clean Ta(110), ordered monolayer of the phosphonic acid C6H6F9O3P (R-PO(OH)2 → RPO3H* + ½ H2, R = 1H,1H,2H,2H-perfluorohexyl) by optB88-vdW on rev-vdW-DF2 geometries (remark: not checked against measurements; a small difference, which magnifies errors) → ΔE_rxn per additional molecule for a coverage change from 2.61 to 3.26 nm⁻² (exothermic if negative) -3.9 eV, ΔE_rxn per additional molecule for a coverage change from 3.26 to 3.72 nm⁻² (exothermic if negative) -3.8 eV
hydrogen-terminated silicon (110) surface with a single hydrogen atom on every outermost silicon atom, ordered monolayer of the alkene C14H28 (Si-H* + R-CH=CH2 → Si-CH2CH2R*, R = dodecyl) by optB88-vdW on rev-vdW-DF2 geometries (remark: not checked against measurements; a small difference, which magnifies errors) → ΔE_rxn per additional molecule for a coverage change from 3.19 to 4.79 nm⁻² (exothermic if negative) -2.8 eV
bare NiAl(110), ordered monolayer of the alkyne C6H10 (R-C≡CH → RCC* + ½ H2, R = butyl) by rev-vdW-DF2 (remark: not checked against measurements; a small difference, which magnifies errors) → ΔE_rxn per additional molecule for a coverage change from 3.46 to 4.33 nm⁻² (exothermic if negative) -1.9 eV
bare WC(0001), ending in W, ordered monolayer of the amine C18H39N (R-NH2 → RNH2*, R = octadecyl) by r2SCAN+rVV10 on rev-vdW-DF2 geometries (remark: not checked against measurements; a small difference, which magnifies errors) → ΔE_rxn per additional molecule for a coverage change from 3.90 to 4.55 nm⁻² (exothermic if negative) -2.3 eV, ΔE_rxn per additional molecule for a coverage change from 4.55 to 5.47 nm⁻² (exothermic if negative) -1.9 eV
bare MgO(100), ordered monolayer of the thiol C12H26S (R-SH → RS* + H*, R = dodecyl, H* on a surface anion) by BEEF-vdW on rev-vdW-DF2 geometries (remark: not checked against measurements; a small difference, which magnifies errors; at one density or more, protons moved, so the layer isn't quite the equation's product) → ΔE_rxn per additional molecule for a coverage change from 3.25 to 3.79 nm⁻² (exothermic if negative) -1.4 eV, ΔE_rxn per additional molecule for a coverage change from 3.79 to 4.55 nm⁻² (exothermic if negative) -0.6 eV
pristine ZrN(100), ordered monolayer of the phosphonic acid C6H7O3P (R-PO(OH)2 → RPO3H* + ½ H2, R = phenyl) by rev-vdW-DF2 (remark: not checked against measurements; a small difference, which magnifies errors) → ΔE_rxn per additional molecule for a coverage change from 3.18 to 3.82 nm⁻² (exothermic if negative) -4.3 eV, ΔE_rxn per additional molecule for a coverage change from 3.82 to 4.77 nm⁻² (exothermic if negative) -4.0 eV
bare Ir(111), ordered monolayer of the alcohol C12H26O (R-OH → RO* + ½ H2, R = dodecyl) by BEEF-vdW on rev-vdW-DF2 geometries (remark: not checked against measurements; a thicker slab probably binds a little more strongly; a small difference, which magnifies errors) → ΔE_rxn per additional molecule for a coverage change from 3.93 to 4.49 nm⁻² (exothermic if negative) -0.9 eV, ΔE_rxn per additional molecule for a coverage change from 4.49 to 5.24 nm⁻² (exothermic if negative) -1.6 eV